Simulation summary

| crystal | symmetry | theory | atomic volume [Å³/atom] |
|---|---|---|---|
| Ba2CuN2 | I4/mmm, tetragonal | r2SCAN+SOC | 21.3 |